PBE predicts that neutral oxygen at an interstitial site (O_i) in fcc indium (27-atom supercell) has a largest shift of a host atom of 0.166 Å.

PBE gives a neutral Ge interstitial in Ge3N4 [I-43d] (28-atom cell) a largest shift of a host atom of 0.901 Å.

r²SCAN predicts that a neutral B interstitial in ThNi2 [Fd-3m] (24-atom cell) has a largest shift of a host atom of 0.388 Å.

PBE gives a neutral O interstitial in Mn3O4 [I41/amd] (28-atom cell) (remark: not the ground state) a largest shift of a host atom of 0.633 Å.

r²SCAN predicts that neutral oxygen at an interstitial site (O_i) in L10 NiFe (32-atom supercell) has a largest shift of a host atom of 0.151 Å.

PBE predicts that a neutral Si interstitial in ZrTiSi2 [Pmn21] (32-atom cell) has a largest shift of a host atom of 0.322 Å.

PBEsol predicts that a neutral native germanium interstitial (Ge_i) in monoclinic ordered Si2.5Ge0.5C2 [No. 8] (30-atom supercell) has a largest shift of a host atom of 2.044 Å.

PBEsol predicts that neutral hydrogen at an interstitial site (H_i) in rhombohedral GeSi3C3Sn [No. 160] (32-atom supercell) has a largest shift of a host atom of 0.295 Å.